Simulation summary

Task: estimate the r2SCAN result for orthoenstatite magnesium metasilicate.
Answer: nearest neighbours (Si–O) 1.59 Å and nearest neighbours (Mg–O) 1.99 Å

Q: What does r2SCAN give for Gd7LuO12 in I212121, no. 24?
A: The nearest neighbours (Lu–O) is 2.22 Å and the nearest neighbours (Gd–O) is 2.28 Å.

Task: estimate the r2SCAN+rVV10 result for MoS4Se4W3 in P-6m2, no. 187.
Answer: nearest neighbours (W–S) 2.42 Å, nearest neighbours (Mo–Se) 2.51 Å and nearest neighbours (W–Se) 2.52 Å

Task: estimate the r2SCAN result for covellite copper(II) sulphide.
Answer: nearest neighbours (S–S) 2.10 Å and nearest neighbours (Cu–S) 2.18 Å